DFT results

| crystal | space group | functional | result |
|---|---|---|---|
| LiTh₃AsO₅ | R-3m, no. 166 | DFT-r2SCAN | volume 16 Å³ per atom |
| Si₁₀O₁₉ | P1, no. 1 | DFT-r2SCAN | energy of formation -2.9 eV per atom |
| Sn3Mo4Te8Cl6 | P312 | r²SCAN+rVV10 | calculated Kane energy of the transition across the least direct gap 1.41 eV |
| Ba₃Ni₂As₂H₄ | I4/mmm, no. 139 | DFT-r2SCAN | net moment 0.0 μB per atom |